Cs₂As₂P [Fmmm]
functional: PBEsol
remark: doubtful: the cell and its end members may not have kept one structure
ΔH_mix relative to Cs₂As₃ (Fmmm) and Cs₂P₃ (Fmmm): 18.93 meV atom⁻¹